Task: estimate the r²SCAN+rVV10 result for the reaction butanal → C4H7O* + H* (by C-H scission, with the H going to the surface's N) on bare TiN(100) (1.16 nm² cell).
Answer: d(H–N) of the new bond in the product 1.03 Å